Computed values

Task: estimate the DFT-LDA result for CsTlTaCl6 (P3m1) (+3% (0001) biaxial strain).
Answer: mean density of states in a window of roughly ±0.2 eV centred on EF 1.103 states/eV per atom

Q: What does hybrid DFT (HSE06) give for Hf3Si5Ge (C2) (with the lattice vectors of Ti3Si5Ge)?
A: The mean density of states in a window of roughly ±0.2 eV centred on EF is 0.265 states/eV per atom.

Q: What does r2SCAN-L give for Mn5Ni (Amm2)?
A: The mean density of states in a window of roughly ±0.2 eV centred on EF is 1.328 states/eV per atom.

Q: What does DFT (r2SCAN) give for Hf5Al2N3 (R-3m)?
A: The mean density of states in a window of roughly ±0.2 eV centred on EF is 0.316 states/eV per atom.

Task: estimate the TASK result for D019 Fe3Ga (ε = +2% along [0001], all other strain components zero).
Answer: mean density of states in a window of roughly ±0.2 eV centred on EF 0.679 states/eV per atom, degree of spin polarisation around EF -48.72 % and maximum spin magnetic moment on a single atom 2.646 μ_B
As measured, unstrained Fe3Ga (Fm-3m) has an ordered moment of 2.18 μB (for Fe, 298 K, site D).

Task: estimate the vdW-DF-cx result for ordered AlP0.2As0.8 (R-3m).
Answer: mean density of states in a window of roughly ±0.2 eV centred on EF 0.347 states/eV per atom

Q: What does rev-vdW-DF2 give for Mg2ScTiIr2Zn2 (P-4m2)?
A: The mean density of states in a window of roughly ±0.2 eV centred on EF is 0.655 states/eV per atom.

Task: estimate the DFT (PBEsol) result for RbPrSe2 (R-3m) (at 0.5 gigapascals) (remark: doubtful).
Answer: mean density of states in a window of roughly ±0.2 eV centred on EF 2.174 states/eV per atom

Task: estimate the mBEEF result for γ-molybdenum monocarbide.
Answer: mean density of states in a window of roughly ±0.2 eV centred on EF 0.198 states/eV per atom and Fermi velocity averaged over the Fermi surface 5.892 10⁵ m/s

Q: What does DFT (PBEsol) give for Mo2Ir3Co3 (Pm) (ε = +1.5% along [100], all other strain components zero)?
A: The mean density of states in a window of roughly ±0.2 eV centred on EF is 0.823 states/eV per atom, the degree of spin polarisation around EF is 7.22 %, the maximum spin magnetic moment on a single atom is 0.631 μ_B, the strain energy Es is 4.521 meV per atom and the uniaxial stress σ (positive in tension) is 7.646 GPa.

Q: What does r2SCAN+D3(BJ)-ATM give for Hf2Pd3Au4 (C2/m)?
A: The mean density of states in a window of roughly ±0.2 eV centred on EF is 0.298 states/eV per atom.

Q: What does DFT (PBEsol) give for HfTaF6 (Fm-3m) (on the lattice of HfVF6) (remark: doubtful: a missing or small moment may come from starting with too little spin, or none)?
A: The mean density of states in a window of roughly ±0.2 eV centred on EF is 0.898 states/eV per atom, the elastic stiffness constant C11 is 361.3 GPa, the elastic stiffness constant C12 is 29.90 GPa and the elastic stiffness constant C44 is -25.06 GPa.

Task: estimate the WC result for V4InAlC2 (P-6m2).
Answer: mean density of states in a window of roughly ±0.2 eV centred on EF 0.615 states/eV per atom

Q: What does optPBE-vdW give for Nb5CuAl4 (P4/mmm) (+0.8% biaxial strain in the (110) plane)?
A: The mean density of states in a window of roughly ±0.2 eV centred on EF is 0.608 states/eV per atom, the strain energy Es is 0.204 meV per atom and the ⟨σ∥⟩ (tension positive) is 0.425 GPa.

Q: What does WC give for VRuNiPt (Pmmm)?
A: The mean density of states in a window of roughly ±0.2 eV centred on EF is 0.964 states/eV per atom and the Fermi velocity averaged over the Fermi surface is 2.715 10⁵ m/s.

Q: What does DFT-LDA give for Ni3AgCu2Sn2 (R3m)?
A: The mean density of states in a window of roughly ±0.2 eV centred on EF is 0.471 states/eV per atom.